Within r2SCAN+rVV10 with HSE06 band edges, LiH(100) on Cs2O(10-14), fit 2 is found to have a valence-band offset (LiH minus Cs2O) of -0.546 eV and a conduction-band offset (LiH minus Cs2O) of 1.15 eV.
Within a dielectric-dependent hybrid with spin–orbit coupling, PbTi0.25Ge0.75O3/NaSbO3 on LSAT(001) is found to have a valence-band offset (PbTi0.25Ge0.75O3 minus NaSbO3) of 1.81 eV, a calculated Eg(PbTi0.25Ge0.75O3) of 2.77 eV and a calculated Eg(NaSbO3) of 3.63 eV.
MgSTe (93.75% Te)/CdTe, strained to CdTe (001) was studied in HSE06 with spin–orbit coupling, where its conduction-band offset (CdTe minus MgS0.0625Te0.9375) equals -0.903 eV, its valence-band offset (MgS0.0625Te0.9375 minus CdTe) equals -0.644 eV, its calculated Eg(MgS0.0625Te0.9375) equals 2.81 eV and its calculated Eg(CdTe) equals 1.27 eV.
FeRh(100)/HfN(100) was studied in r2SCAN+rVV10, where its separation work equals 3.54 J/m2, its minimum interfacial distance equals 2.21 Å and its contact potential difference Φ(FeRh) − Φ(HfN) equals 2.19 eV.